Calculated properties

m-ZrO₂, Sr_Zr-Nb_Zr, charge 0, spin 1/2, about C1 symmetry, nucleus: Zr with 7 O at 2.03 to 2.48 Å, 2.04 Å from the atom with the most spin
functional: PBEsol on HSE06 geometries
remark: this charge is never the stable one
quadrupolar coupling constant of ⁹¹Zr: 30.0 MHz
Voronoi atomic spin population ρ: -0.012 electrons